Simulation summary

Crystal; System; Functional; Remark; Result
(V_O + H) near the interface of polar-oriented GaN with overlying SiO₂; SiO₂/GaN interface #1 (Ga-polar, (0001)), 2.5 Å on the amorphous SiO₂ side; HISS; "one site in one model; the passivant doesn't stay bonded at the defect; not checked against measurements"; "E_bind of H (isolated-atom reference, positive = stable against loss of the atom), same charge +1 with and without the atom 4.07 eV; H binding energy E_b (free-atom reference, positive if bound, E_F at the GaN CBM) 3.39 eV"
an N vacancy with added H near the interface of Si3N4 on the polar faces of GaN; 5.1 Å into the amorphous Si3N4 from interface 1, the Ga face, (0001), of GaN against Si3N4; DFT (r2SCAN); "one site in one model; includes a wider rearrangement of the stack; the carrier is trapped on other atoms nearby; the passivant doesn't stay bonded at the defect; its rebonding leaves an atom further out short of a bond; its depth differs with its charge; not checked against measurements"; E_bind of H (isolated-atom reference, positive = stable against loss of the atom), same charge +2 with and without the atom 4.64 eV
N_O + H near the a-Al₂O₃/bixbyite-In₂O₃(001) interface; in bixbyite In₂O₃, 7.2 Å from interface 1; HISS; "one site in one model; the defect moves or rebonds away from this site; an unsure charge correction; the passivant doesn't stay bonded at the defect; a nearby site is lower; a lower state of another sort isn't counted; not checked against measurements"; E_bind of H (isolated-atom reference, positive = stable against loss of the atom), same charge +4 with and without the atom 3.24 eV
a Zn vacancy with added H near the interface of amorphous HfO2 on amorphous InGaZn4O7; 2.2 Å into the amorphous InGaZn4O7 from interface 1; HISS; "one site in one model; the defect moves or rebonds away from this site; includes a wider rearrangement of the stack; a lower state of another sort isn't counted; the passivant doesn't stay bonded at the defect; not checked against measurements"; E_bind of H (isolated-atom reference, positive = stable against loss of the atom), same charge +1 with and without the atom 4.29 eV
C on N's site with added H near the interface of Al2O3 on GaN(0001); N-face GaN(000-1)/Al₂O₃, interface no. 2, 6.1 Å on the GaN side; DFT (r2SCAN); "one site in one model; the passivant doesn't stay bonded at the defect; not checked against measurements"; E_bind of H (isolated-atom reference, positive = stable against loss of the atom), same charge +1 with and without the atom 2.69 eV
O-deficient site (V_O) with added H close to the a-HfO₂/a-Al₂O₃ interface; d_int = 0.9 Å (in a-Al₂O₃, from interface #1); DFT (r2SCAN); "one site in one model; a lower structure may be missing; the passivant doesn't stay bonded at the defect; includes a wider rearrangement of the stack; its depth differs with its charge; not checked against measurements"; E_bind of H (isolated-atom reference, positive = stable against loss of the atom), same charge +2 with and without the atom 1.06 eV
P on Si's site with added H near the interface of SiO2 on the polar faces of 4H-SiC; 5.8 Å into the 4H-SiC from interface 1, the Si face, (0001), of 4H-SiC against SiO2; HISS; "one site in one model; the passivant doesn't stay bonded at the defect; not checked against measurements"; "H binding energy E_b (vs. free atom, positive = bound, E_F at the 4H-SiC VBM) 1.53 eV; BE w.r.t. free H atom (positive = bound, midgap E_F in 4H-SiC) -0.07 eV; E_b vs. free H atom (E_F = E_c of 4H-SiC, > 0 if bound) 1.77 eV"
Ga vacancy with extra H near the interface of a-HfO₂ deposited on a-InGa₃Zn₂O₈; d_int = 3.0 Å (in a-InGa₃Zn₂O₈, from interface #1); hybrid DFT (HSE06); "one site in one model; the defect moves or rebonds away from this site; includes a wider rearrangement of the stack; the passivant doesn't stay bonded at the defect; an unsure charge correction; not checked against measurements"; energy gain on capture of a free H atom (positive if bound), Fermi level at the a-InGa₃Zn₂O₈ valence band maximum 5.89 eV
an O vacancy with added H near the interface of amorphous ZrO2 on amorphous Al2O3; 1.9 Å into the amorphous Al2O3 from interface 1; HISS; "one site in one model; includes a wider rearrangement of the stack; not checked against measurements"; "E_bind of H (isolated-atom reference, positive = stable against loss of the atom), same charge +1 with and without the atom 4.30 eV; hydrogen binding energy (positive when bound, relative to the free atom) for E_F at the bottom of the conduction band of amorphous ZrO₂ 2.04 eV"
an O vacancy with added H near the interface of Al2O3 on Ga-terminated GaAs(001); 0.1 Å into the amorphous Al2O3 from interface 1, the upper cation-terminated (001) face of GaAs against Al2O3; hybrid DFT (HSE06); "one site in one model; not checked against measurements"; E_bind of H (isolated-atom reference, positive = stable against loss of the atom), same charge -1 with and without the atom 2.97 eV